{"formula": "orpiment (As₂S₃)", "xc": "Boltzmann equation in r2SCAN+rVV10", "coherence fraction κ_C/(κ_P + κ_C) at room temperature from r2SCAN BTE calculations [%]": 3.56, "κ_L,max/κ_L,min (r2SCAN+vdW, 300 K)": 6.6, "worst-direction phonon thermal conductivity k_ph at room temperature (Boltzmann transport, r2SCAN) [W/(m K)]": 0.96, "mean relative phonon linewidth at room temperature (dispersion-corrected r2SCAN) [%]": 1.2, "Tr(κ_L)/3 at room temperature from DFT (r2SCAN) and the Boltzmann transport equation [W/(m K)]": 3.41, "measured": "As2S3 (amorphous): thermal conductivity = 0.167 W/(m K) (313 K)"}